Computed values

Within r²SCAN, CeVO4F (C2/m) is found to have an energy above hull of 0.0 meV/atom, a cohesive energy of 6.16 eV/atom and a density of 4.19 g/cm³.

Within r²SCAN, Ru2ZrSi (Cmcm) is found to have a field gradient Vzz (Ru) of -8.66 ×10²¹ V/m², a field gradient's asymmetry (Ru) of 0.78, a quadrupole coupling size (Ru) of 96.4 MHz, a highest NQR line (Ru) of 26.4 MHz, a field gradient Vzz (Zr) of 2.36 ×10²¹ V/m² and a field gradient's asymmetry (Zr) of 0.81.

Sr12P5N2 (C2/m) was studied in r2SCAN+rVV10, where its plasma frequency equals 1.01 eV, its rms Fermi velocity equals 2.59 ×10⁵ m/s, its resistivity times mean free path equals 139 ×10⁻¹⁶ Ω m², its lowest plasma frequency equals 0.95 eV, its highest plasma frequency equals 1.07 eV and its resistivity times mean free path along best axis equals 110 ×10⁻¹⁶ Ω m².

Within r²SCAN, CaMgPd6 (P4/mmm) is found to have a field gradient Vzz (Ca) of -0.05 ×10²¹ V/m², a field gradient's asymmetry (Ca) of 0.00, a quadrupole coupling size (Ca) of 0.046 MHz, a highest NQR line (Ca) of 0.010 MHz, a field gradient Vzz (Mg) of -0.10 ×10²¹ V/m² and a field gradient's asymmetry (Mg) of 0.00.